{"formula": "TaAu4", "sg": "I4/m", "xc": "HSE06", "volume [Å³/atom]": 17.3}
{"formula": "Al6Cu2CoRu", "sg": "P3m1", "xc": "PBEsol", "volume [Å³/atom]": 14.4}
{"formula": "HgBeS2", "sg": "Pmn2_1", "xc": "PBEsol", "volume [Å³/atom]": 18.8}
{"formula": "Zr2HfO", "sg": "C2/c", "xc": "PBEsol", "volume [Å³/atom]": 17.2}